Computed values

According to r²SCAN, Ti on In's site next to interstitial O in bixbyite In2O3 (space group Ia-3) (charge -1, C1 symmetry, local vibrational mode: the 4th highest of 4, mostly of atoms other than the defect's O) (remark: may lie within the host's longitudinal optical band) has a mode kinetic energy fraction on O at 2.38 Å from the defect's O of 0.03.
At the r²SCAN level, F<sub>i</sub>-Mg<sub>Ga</sub> in GaN (charge 0, Cs symmetry, local vibrational mode: the 2nd highest of 6, mostly of atoms other than the defect's F and Mg) (remark: may lie within the host's longitudinal optical band) shows a fractional contribution to the kinetic energy of the mode from one nitrogen atom located 2.02 Å from the defect magnesium of 0.59, a fractional contribution to the kinetic energy of the mode from one nitrogen atom located 1.99 Å from the defect magnesium of 0.07, a fractional contribution to the kinetic energy of the mode from one nitrogen atom located 1.98 Å from the defect magnesium of 0.06 and a fractional contribution to the kinetic energy of the mode from one nitrogen atom located 2.37 Å from the defect magnesium of 0.02.
According to r²SCAN, P<sub>Ge</sub>-In<sub>Ge</sub> in Ge (at the measured lattice, charge 0, C3v symmetry, local vibrational mode: the highest of 2, 2-fold degenerate) has a KE(defect P)/KE(mode) of 0.78, a kinetic energy fraction of the mode localised on the largest contributor of the 3 Ge neighbours at 2.39 Å from the defect P of 0.07, a kinetic energy fraction of the mode localized on the 2nd largest contributor of the 3 Ge neighbors at 2.39 Å from the defect P of 0.07 and a 3rd largest fractional contribution to the mode kinetic energy among the 3 Ge neighbors 2.39 Å away from the P of the defect of 0.07.
At the r²SCAN level, N on Se's site next to N on Se's site in 2H-WSe2 (space group P63/mmc) (2H polytype, at the measured lattice, charge 0, Cs symmetry, local vibrational mode: the 7th highest of 8, mostly of atoms other than the defect's N and N, in a phonon gap) shows a greater of the fractional contributions to the mode kinetic energy from the 2 W neighbours 2.00 Å away from the N of the defect of 0.12, a fraction of the mode's kinetic energy on a W atom 2.00 Å from the defect's N atom (smaller fraction of 2 such atoms) of 0.11, a kinetic energy fraction of the mode localised on the largest contributor of the 3 W neighbours at 2.02 Å from the defect N of 0.10, a mode kinetic energy fraction on the larger contributor of 2 nearby Se atoms of 0.09, a modal KE fraction (nearby Se, lower value of 2) of 0.08 and a kinetic energy fraction of the mode localized on the 2nd largest contributor of the 3 W neighbors at 2.02 Å from the defect N of 0.06.